At the r²SCAN+rVV10 level, the Ba1 Ga2 Se6 Si1 (100) surface [#1] (remark: may be polar) shows a surface energy γ of 0.62 J/m^2. According to r2SCAN meta-GGA, the Re1 W4 (113) surface [#69] has a surface energy γ of 3.59 J/m^2. According to r2SCAN meta-GGA, the (301) surface of Nb2Pt [P42/mnm] has a surface energy γ of 2.51 J/m^2. According to r²SCAN+rVV10, the As32 Cd8 Ge8 In15 Rh1 (1-10) surface [#1] has a surface energy γ of 0.69 J/m^2. According to r2SCAN meta-GGA, the (11-22) surface of ZrBe2 [P6/mmm] has a surface energy γ of 2.06 J/m^2. According to r2SCAN meta-GGA, the hexagonal close-packed Zr (11-23) surface has a surface energy γ of 1.93 J/m^2. In experiments on Zr (α (hcp), P63/mmc), the mean surface energy is 1.9 J/m². According to r2SCAN meta-GGA, the (11-20) surface of Ta2V3Mn [R-3m] (no spin) has a surface energy γ of 3.36 J/m^2. According to r2SCAN meta-GGA, the Fe1 Ru1 (101) surface [#221] has a surface energy γ of 2.60 J/m^2. At the r2SCAN meta-GGA level, the Mg2 N1 Sc6 (110) surface [#225] shows a surface energy γ of 1.50 J/m^2. At the r²SCAN+rVV10 level, the Li2 O3 Si1 (100) surface [#36] shows a surface energy γ of 0.82 J/m^2. At the r2SCAN meta-GGA level, the C3 Nb1 Ti2 (010) surface [#62] shows a surface energy γ of 1.65 J/m^2. At the r2SCAN meta-GGA level, the Cu2 Ge1 Hg1 S1 Te3 (20-1) surface [#8] shows a surface energy γ of 0.35 J/m^2. At the r2SCAN meta-GGA level, the Ca6 Mo1 O8 (111) surface [#225] shows a surface energy γ of 1.28 J/m^2. At the r2SCAN meta-GGA level, the Ca4 Ge3 Ni4 (041) surface [#63] (NM calculation) shows a surface energy γ of 0.98 J/m^2. At the r²SCAN+rVV10 level, the (10-3) surface of BaIn2P2 [P21/m] shows a surface energy γ of 0.79 J/m^2. According to r2SCAN meta-GGA, the Ba2 Ge2 Mg1 O7 (201) surface [#113] has a surface energy γ of 0.96 J/m^2. According to r2SCAN meta-GGA, the B2 Fe7 Sc3 (01-15) surface [#166] has a surface energy γ of 2.31 J/m^2. According to r²SCAN+rVV10, the Bi8 Cu1 Ga15 P8 (201) surface [#5] has a surface energy γ of 0.71 J/m^2. According to r2SCAN meta-GGA, the C3 Hf2 Mo1 (10-12) surface [#164] has a surface energy γ of 1.58 J/m^2. According to r²SCAN+rVV10, the Ag4 Se8 Sn3 (11-20) surface [#166] has a surface energy γ of 0.44 J/m^2. At the r2SCAN meta-GGA level, the Br1 Cl1 Li2 (110) surface [#123] shows a surface energy γ of 0.15 J/m^2. At the r2SCAN meta-GGA level, the O15 Sc16 (10-11) surface [#166] shows a surface energy γ of 1.31 J/m^2. According to r²SCAN+rVV10, the (102) surface of CdSiAsP [I212121] has a surface energy γ of 0.87 J/m^2. According to r2SCAN meta-GGA, the Cd1 Gd2 Pd2 (201) surface [#127] has a surface energy γ of 1.05 J/m^2.